| formula | system | method | remark | result |
|---|---|---|---|---|
| Ga vacancy plus added H near the amorphous SiO2/amorphous InGaZnO4 interface | in the amorphous InGaZnO4, 2.6 Å away from interface 1 | HSE06 hybrid DFT | one site in one model; not checked against measurements | E_bind of H (isolated-atom reference, positive = stable against loss of the atom), same charge 0 with and without the atom 5.22 eV |
| a Si dangling bond (backed by two Si and one O) with added H near the interface of SiO2 on Si(001) | 1.3 Å into the Si from interface 1 | HISS | one site in one model; a lower structure may be missing; the same calculation in HSE06 missed its lab check | E_bind of H (isolated-atom reference, positive = stable against loss of the atom), same charge 0 with and without the atom 3.70 eV; energy required to remove H as a free atom with EF at the top of the Si valence band 3.30 eV; Eb vs. free H atom (EF at Si midgap, positive if bound) 3.70 eV; binding energy Eb with respect to a free H atom (EF at the Si CBM, Eb > 0 if bound) 3.70 eV |
| an As dangling bond (backed by one As, one Ga and one In) with added H near the interface of Al2O3 on As-terminated In0.5Ga0.5As(001) | 1.3 Å into the In0.5Ga0.5As from interface 2, the lower As-terminated (001) face of In0.5Ga0.5As against Al2O3 | r2SCAN meta-GGA | one site in one model; a lower structure may be missing; not checked against measurements | energy cost of removing the bound H as a free atom with the Fermi energy at the valence band edge Ev of In0.5Ga0.5As 2.62 eV; E_bind(H) (isolated-atom reference, exothermic positive, EF at midgap of In0.5Ga0.5As) 2.52 eV; H binding energy relative to the gas-phase atom (positive when bound, electron chemical potential at the In0.5Ga0.5As CBM) 2.43 eV |
| substitutional C on the Si site with added H near the SiO2/4H-SiC{0001} interface | 4H-SiC(0001) Si-face/SiO2, interface no. 1, 3.2 Å on the semiconductor side | r2SCAN meta-GGA | one site in one model; not checked against measurements | E_bind of H (isolated-atom reference, positive = stable against loss of the atom), same charge -1 with and without the atom 3.25 eV; Eb vs. free H atom (EF = Ec of 4H-SiC, > 0 if bound) 3.08 eV |